Task: estimate the LDA result for iron on the copper site (next to 2 Ag, 6 Cu and 4 Sn) in monoclinic AgCu₂Sn (P2₁/m, monoclinic) (Fe doping level: 25%).
Answer: density of states within about 0.4 eV of the Fermi level 0.573 states/eV per atom, spin polarisation near the Fermi level -43.16 %, net spin moment of the cell 2.073 μB and largest spin moment on one atom 1.971 μB

Task: estimate the rVV10 result for 1T-TiSe₂ (P-3m1, trigonal).
Answer: density of states within about 0.4 eV of the Fermi level 0.329 states/eV per atom

Task: estimate the GGA-PBE result for orthorhombic HfZrSi₂ (Pmc2₁, orthorhombic).
Answer: density of states within about 0.4 eV of the Fermi level 0.286 states/eV per atom

Q: What does GGA-PBE give for a neutral carbon-on-silicon antisite (next to 4 Ge) in tetragonal Si₃CGe₂ (I-4m2, tetragonal) (cell size N_atoms = 30)?
A: The density of states within about 0.4 eV of the Fermi level is 0.117 states/eV per atom.

Task: estimate the optB88-vdW result for CsCoCl3 (P63/mmc) (remark: doubtful).
Answer: density of states within about 0.4 eV of the Fermi level 0.564 states/eV per atom and spin polarisation near the Fermi level -88.47 %

Q: What does LDA give for CoNi4Al3Si2 (Amm2)?
A: The density of states within about 0.4 eV of the Fermi level is 0.427 states/eV per atom and the largest spin moment on one atom is 0.000 μB.

Task: estimate the PBE+D3(BJ) result for a neutral S vacancy (site 2 of 4) in Mo3ReS8 (Pmm2) (24-atom cell) (remark: doubtful: the average over energy may be far from the value at the Fermi level itself, and can even change the other way).
Answer: density of states within about 0.4 eV of the Fermi level 0.155 states/eV per atom

Task: estimate the GGA-PBEsol result for a neutral O interstitial in NaBi (P4/mmm) (32-atom cell).
Answer: density of states within about 0.4 eV of the Fermi level 0.382 states/eV per atom